First-principles data

* 4H-SiC, B–Mg defect pair (B(C)–Mg(Si)), 4H polytype, charge -2, spin 1/2, on the quasi-cubic site of C and the quasi-cubic site of Si, about C3v symmetry, nucleus: C with 3 Si at 1.81 to 1.82 Å and 1 Mg at 2.07 Å, 3.43 Å from the atom with the most spin, mean of 3 alike: HSE06 smallest-magnitude principal value of the ¹³C hyperfine tensor 9.12 MHz, ¹³C hyperfine principal value A2 (intermediate in magnitude) 9.14 MHz, principal ¹³C hyperfine coupling constant of largest magnitude 16.8 MHz, core spin-polarisation contribution to the ¹³C Fermi contact term -2.30 MHz